When Pb-doped anatase TiO₂ with 2 Pb substituting for Ti and 2 oxygen vacancies per 8 formula units (relaxed to zero stress, lowest-energy configuration sampled) is calculated with PBEsol (remark: the same calculation in r2SCAN+rVV10 missed its lab check; the rutile cell is probably only metastable; the rutile cell is partly reconstructed; the anatase cell is probably only metastable; these methods wrongly put other TiO2 phases below rutile), the energy relative to the rutile phase is -140.0 meV per formula unit.

When TiO₂ (α-PbO₂ prototype, 8 f.u.) with 2 Al-for-Ti and 2 Ta-for-Ti substitutions (relaxed to zero stress, lowest-energy configuration sampled) is calculated with PBEsol (remark: the same calculation in r2SCAN+rVV10 missed its lab check; these methods wrongly put other TiO2 phases below rutile; the α-PbO2-type cell's phonons weren't tested), the energy relative to the rutile phase is -55.5 meV per formula unit.

When anatase TiO2 with 2 Sc for Ti and 2 Cl for O in 8 formula units (lowest arrangement found, stress-free) is calculated with LDA (remark: the same calculation in r2SCAN+rVV10 missed its lab check; these methods wrongly put other TiO2 phases below rutile), the energy relative to the rutile phase is 48.2 meV per formula unit.

We ran r²SCAN+rVV10 on anatase TiO2 with 1 Si for Ti in 16 formula units (stress-free) (remark: this method missed its lab check; these methods wrongly put other TiO2 phases below rutile) and found that its energy relative to the rutile phase is 5.7 meV per formula unit.